crystal, space group, system, functional, electronic DOS in a window of about ±0.2 eV centered on the Fermi energy [states/eV per atom]
MgScZn3, Cmcm, "(001) surface, 4.3 Å film", r²SCAN+rVV10, 0.777
VHf2TaC4, #166, -, r²SCAN, 0.309
Sr6Zn5Al(010) surface, #65, slab thickness = 16.2 Å, GGA-PBEsol, 0.805
TiRu2Ge, -, "(110)-oriented slab, approximately 8 Å thick", r²SCAN, 0.468
LaAgGa2Al, #119, -, SG4, 0.252
La2AgSn2, #127, -, r²SCAN+SOC, 0.587
V2WMo2(10-11) surface, #166, slab thickness = 10.8 Å, r²SCAN, 0.796
Pt5In, -, "(010)-oriented slab, thickness of about 12 Å, with substitution of the outermost Pt by Cu", HISS, 0.334